First-principles data

| Crystal | Symmetry | Theory | Bulk/shear modulus ratio | v$_l$ [km/s] | Shear sound velocity [km/s] | v$_m$ [km/s] | Debye temperature (Θ$_D$) [K] | Lower limit of lattice thermal conductivity [W/m-K] |
|---|---|---|---|---|---|---|---|---|
| AmOCl | P4/nmm | r2SCAN | 2.05 | 3.78 | 2.06 | 2.29 | 259 | 0.63 |